- SnGe5Si2 (space group P3m1), -0.5% uniaxial strain along [0001]: r²SCAN strain averaged over the two transverse directions 0.073 %
- monoclinic Mg₃CdZn₄O₈ (space group Pm, No. 6): vdW-DF2 average electron effective mass 0.25 m_0
- trigonal WMoS₃Te (space group P3m1, No. 156), (0001)-plane biaxial strain: -3%: MACE-MPA-0+D3(BJ) (machine-learned potential) ΔE vs. the undeformed cell 30.89 meV/atom, direction-averaged in-plane stress σ_ip (positive for tension) -9.164 GPa
- orthorhombic Ge₃Si₅ (space group Amm2, No. 38): HSE06@PBE calculated VBM–CBM gap 1.00 eV